DFT results

CsHTe (space group I4/m) / HSE / calculated band gap: 2.98 eV
CaPbSe2 (space group R-3m) / HSE / calculated band gap: 1.62 eV
HgTi2O5 (space group P-1) / r²SCANh / calculated band gap: 3.91 eV
strontium gallium tantalate (space group I4/m) / HSE / calculated band gap: 5.69 eV